When monoclinic NH<sub>4</sub>ReCl<sub>6</sub> (C2/c) is calculated with r2SCAN+rVV10, the mean Bader basin volume (N) is 15.2 Å³, the mean Bader basin volume (H) is 2.8 Å³, the mean Bader basin volume (Re) is 12.4 Å³ and the mean Bader basin volume (Cl) is 27.2 Å³.
When monoclinic BaCuPuO<sub>5</sub> (C2/c) is calculated with r2SCAN+U, the mean Bader basin volume (Ba) is 23.9 Å³, the mean Bader basin volume (Cu) is 12.1 Å³, the mean Bader basin volume (Pu) is 13.9 Å³ and the mean Bader basin volume (O) is 14.7 Å³.
When Pt2Ag4Au5 (C2/m) is calculated with r2SCAN, the mean Bader basin volume (Pt) is 17.4 Å³, the mean Bader basin volume (Ag) is 15.4 Å³ and the mean Bader basin volume (Au) is 17.9 Å³.
When tetragonal Y<sub>4</sub>RuRh<sub>2</sub> (I4/mmm) is calculated with r2SCAN, the mean Bader basin volume (Y) is 16.8 Å³, the mean Bader basin volume (Ru) is 30.4 Å³ and the mean Bader basin volume (Rh) is 30.0 Å³.
When Zr5TiCo6 (C2/m) is calculated with r2SCAN, the mean Bader basin volume (Zr) is 14.4 Å³, the mean Bader basin volume (Ti) is 9.9 Å³ and the mean Bader basin volume (Co) is 17.9 Å³.
When orthorhombic Zr<sub>4</sub>IrC<sub>2</sub> (Cmcm) is calculated with r2SCAN, the mean Bader basin volume (Zr) is 13.8 Å³, the mean Bader basin volume (Ir) is 28.4 Å³ and the mean Bader basin volume (C) is 15.4 Å³.
When orthorhombic ScPO<sub>4</sub> (Cmcm) is calculated with r2SCAN, the mean Bader basin volume (Sc) is 8.6 Å³, the mean Bader basin volume (P) is 2.8 Å³ and the mean Bader basin volume (O) is 14.8 Å³.
We ran r2SCAN+U+rVV10 on rhombohedral Cs<sub>2</sub>RbMn<sub>3</sub>Cl<sub>9</sub> (R-3m) and found that its mean Bader basin volume (Cs) is 35.7 Å³, its mean Bader basin volume (Rb) is 29.1 Å³, its mean Bader basin volume (Mn) is 10.9 Å³ and its mean Bader basin volume (Cl) is 30.0 Å³.
We ran r2SCAN on Ba6YCu3O11 (Cm) and found that its mean Bader basin volume (Ba) is 24.1 Å³, its mean Bader basin volume (Y) is 11.5 Å³, its mean Bader basin volume (Cu) is 13.4 Å³ and its mean Bader basin volume (O) is 14.4 Å³.
We ran r2SCAN on half-Heusler ZrRhBi and found that its mean Bader basin volume (Zr) is 15.6 Å³, its mean Bader basin volume (Rh) is 22.6 Å³ and its mean Bader basin volume (Bi) is 27.6 Å³.
We ran r2SCAN on monoclinic Pt<sub>2</sub>Te (C2/m) and found that its mean Bader basin volume (Pt) is 18.9 Å³ and its mean Bader basin volume (Te) is 20.2 Å³.
We ran r2SCAN on orthorhombic Ca<sub>2</sub>Zn<sub>3</sub> (Cmcm) and found that its mean Bader basin volume (Ca) is 15.8 Å³ and its mean Bader basin volume (Zn) is 28.5 Å³.
We ran r2SCAN+rVV10 on trigonal WMoTe<sub>2</sub>Se<sub>2</sub> (P-3m1) and found that its mean Bader basin volume (W) is 14.9 Å³, its mean Bader basin volume (Mo) is 15.5 Å³, its mean Bader basin volume (Te) is 28.7 Å³ and its mean Bader basin volume (Se) is 25.1 Å³.
When hexagonal Na<sub>3</sub>GdMn<sub>3</sub>O<sub>3</sub>(AsO<sub>4</sub>)<sub>3</sub> (P6<sub>3</sub>/m) is calculated with r2SCAN+U, the mean Bader basin volume (Na) is 9.4 Å³, the mean Bader basin volume (Gd) is 14.3 Å³, the mean Bader basin volume (Mn) is 7.8 Å³, the mean Bader basin volume (As) is 7.6 Å³ and the mean Bader basin volume (O) is 15.0 Å³.
When VMoO5 (Cm) is calculated with r2SCAN+U+rVV10, the mean Bader basin volume (V) is 7.0 Å³, the mean Bader basin volume (Mo) is 9.8 Å³ and the mean Bader basin volume (O) is 14.3 Å³.
We ran r2SCAN on La5O4(TeO3)2Cl3 (C2/m) and found that its mean Bader basin volume (La) is 19.1 Å³, its mean Bader basin volume (Te) is 19.7 Å³, its mean Bader basin volume (Cl) is 33.0 Å³ and its mean Bader basin volume (O) is 14.9 Å³.